DFT results

vacuum-separated Hf₀.₅Zr₀.₅O₂ (1̄11) slab containing 5 cation layers and constructed from the monoclinic structure (space group P21/c), Hf/Zr alternating plane by plane, 1×2 in-plane cell, unpassivated
functional: r2SCAN+rVV10
remark: not checked against measurements
surface stress along the cell's 6.73 Å edge (positive if tensile): 3.76 N/m
surface stress perpendicular to the cell's 6.73 Å edge (positive if tensile): 2.26 N/m
magnitude of the shear surface stress along the cell's 6.73 Å edge: 0.12 N/m